{"compound": "Ag2 Ba1", "space_group": "Imma, No. 74", "method": "LDA", "net magnetic moment μ [Bohr magnetons per atom]": 0.00}
{"compound": "AgIn2AsTe2", "space_group": "I-4m2", "method": "r2SCAN", "net magnetic moment μ [Bohr magnetons per atom]": 0.00}
{"compound": "O5 Sn1 Sr3", "space_group": "I4/mcm, No. 140", "method": "r2SCAN+rVV10", "G [GPa]": 45, "tensile modulus [GPa]": 113}
{"compound": "monoclinic germanium monophosphide", "system": "magnesium interstitial (Mg_i)", "method": "the study of a defect (r2SCAN+rVV10, against HSE06's band edges)", "formation energy of the defect with the Fermi level at mid-gap, under growth conditions that favour it [eV]": 2.24, "ΔEf of the interstitial (EF at mid-gap, μ of the pure element) [eV]": 0.42}